Simulation summary

Formula, System, Theory, Remark, Result
reaction AlH2(Cp)* → AlH(Cp)* + H* on Al-terminated RuAl(100), -, RPBE//rev-vdW-DF2, the saddle has no imaginary mode on a rigid slab, barrier height from the adsorbed reactant to the transition state 0.92 eV; transition-state energy referenced to the vapour-phase reactant -0.68 eV
"reaction CH₃CH(O)CH₂NCH₂(a) → CH₃CH(O)CH₂NCH(a) + H(a) on δ-Ni₂Si(100), Ni termination, b < a < c axis convention", -, rev-vdW-DF2, this method missed its lab check, barrier height from the adsorbed reactant to the transition state 0.44 eV
elementary step *SiH₂N(C(CH₃)(NCH₃))(CH₃) → *SiHN(C(CH₃)(NCH₃))(CH₃) + *H over CoSi₂(111) (Si-terminated), -, rev-vdW-DF2, this method missed its lab check, barrier height from the adsorbed reactant to the transition state 0.66 eV
reaction N2* → 2 N* on Ni/Si-terminated NiSi(010) (axes b < a < c), -, optB88-vdW//rev-vdW-DF2, the same calculation in rev-vdW-DF2 missed its lab check; a much lower path may exist, barrier height from the adsorbed reactant to the transition state 1.55 eV; transition-state energy referenced to the vapour-phase reactant 1.21 eV
formation of 2 boron adatoms from adsorbed B2 on silicon-terminated tetragonal MoSi₂(112), -, rev-vdW-DF2, "this method missed its lab check; the surface itself rearranges; the barrier may be far too high, as the path may not begin at the reactant's lowest pose; only an estimate, as no saddle converged", barrier height from the adsorbed reactant to the transition state 0.98 eV
MoOBr* → MoBr* + O* on Mo(110), -, rev-vdW-DF2, this method missed its lab check; further bonds break past the saddle, barrier height from the adsorbed reactant to the transition state 0.35 eV
CH₃C(CH₂)(CH₃)NH₂* → CH₃C(CH)(CH₃)NH₂* + H* on Ir(111), -, optB88-vdW//rev-vdW-DF2, the same calculation in rev-vdW-DF2 missed its lab check, barrier height from the adsorbed reactant to the transition state 0.47 eV
CC(C)CHCHCC* dissociation into CCHCHC(C)C* and C* on Ru(10-15), -, RPBE//rev-vdW-DF2, -, barrier height from the adsorbed reactant to the transition state 1.45 eV
the reaction AlH3(N(CH3)3)* → AlH2(N(CH3)3)* + H* on Al/Ni-terminated NiAl(110) precovered with 8.5 CO per nm², 0.94 nm² cell, RPBE//rev-vdW-DF2, "the saddle has no imaginary mode on a rigid slab; the layer rearranges into a higher form than its reference, and a lower one may exist; the reactant is unbound in this method, so this means little", barrier height from the adsorbed reactant to the transition state 0.37 eV
RhO(acac)(ad) → Rh(acac)(ad) + O(ad) on rhodium (211), acac: acetylacetonate, rev-vdW-DF2, this method missed its lab check, barrier height from the adsorbed reactant to the transition state 0.48 eV
SiH₂F(ads) → SiHF(ads) + H(ads) on Si-terminated tetragonal WSi₂(112), -, RPBE//rev-vdW-DF2, -, barrier height from the adsorbed reactant to the transition state 0.62 eV
cyclo[CH(SiH)CHCHCHCH](ads) → Cp(ads) + SiH(ads) on the mixed Ru/Si-terminated (110) surface of CsCl-structured RuSi, -, r2SCAN+rVV10//rev-vdW-DF2, the same calculation in rev-vdW-DF2 missed its lab check; the saddle has no imaginary mode on a rigid slab, barrier height from the adsorbed reactant to the transition state 0.72 eV